Zn4MnS5 (P63mc, No. 186)
functional: PBE
electron effective mass m*: 2.49 m0

GaB5N4P2 (Cm, No. 8)
functional: PBE+D3
electron effective mass m*: 0.84 m0

SnGe3S2Se2 (Pm, No. 6), +2.4% uniaxial deformation along [010]
functional: rev-vdW-DF2
electron effective mass m*: 0.23 m0

TcKO4 (I41/a, No. 88), under 3 GPa
functional: BLYP
electron effective mass m*: 2.46 m0

GeSi3O8 (P312, No. 149)
functional: PBEsol
electron effective mass m*: 0.71 m0

BrF3 (Cmc21), +1% uniaxial strain along [001]
functional: r²SCAN
electron effective mass m*: 1.50 m0

K3SbS4 (I-43m, No. 217)
functional: LDA
electron effective mass m*: 0.45 m0

VNbO5 (Cm, No. 8), +1.6% (001) biaxial strain, out-of-plane dimension fixed
functional: PBEsol
remark: doubtful
electron effective mass m*: 1.19 m0